Simulation summary

Crystal; Symmetry; System; Functional; Remark; Energy of formation [eV]
GaYGe; #156; neutral Ge vacancy, relative to the pure elements, supercell of 24 atoms; LAK; doubtful: it includes the strain energy of another functional's geometry; 0.03
TiNbAlN; P-6m2; neutral N vacancy, 32-atom cell, from the pure elements; HSE06; doubtful: it includes the strain energy of another functional's geometry; 3.34
MnBaS2O8; #150; neutral O vacancy (3-fold site), relative to the pure elements, supercell of 36 atoms; r2SCAN; doubtful: the cells may differ in a second way, such as a distortion that only some of them made, so their differences needn't come from the stated change; 2.84
ZnBeS2; #122; neutral S vacancy, relative to the pure elements, supercell of 32 atoms; r2SCAN; -; 4.02
NbPt9Zn2; P4/mmm; neutral Pt vacancy (site 2 of 4), 24-atom cell, from the pure elements; PET-OMat-S (machine-learned potential); -; 1.10
Mo3NbS4Se4; #187; neutral S-on-Se antisite defect (next to 3 Mo), relative to the pure elements, supercell of 36 atoms; r2SCAN; doubtful: it includes the strain energy of another functional's geometry; -0.40
MgY3N; Pm-3m; neutral N vacancy, 40-atom cell, from the pure elements; PET-OMat-S (machine-learned potential); -; 4.01
MgRhIn2; Cmcm; neutral Mg-on-Rh antisite, 24-atom cell, from the pure elements; HSE06; doubtful: it includes the strain energy of another functional's geometry; 2.12
Cd2MgS2Se; #8; neutral S vacancy (site 4 of 4), relative to the pure elements, supercell of 36 atoms; PBEsol; -; 3.15
Pd5ZnP; P4/mmm; neutral P-on-Zn antisite, 28-atom cell, from the pure elements; r²SCAN+rVV10; -; 0.31
Mg2Zn3S5; Imm2; neutral S interstitial, 30-atom cell, from the pure elements; MS0; doubtful: it includes the strain energy of another functional's geometry; 1.82
VS; #187; neutral vanadium vacancy, supercell of 36 atoms, under sulfur-rich conditions; r2SCAN; -; -1.21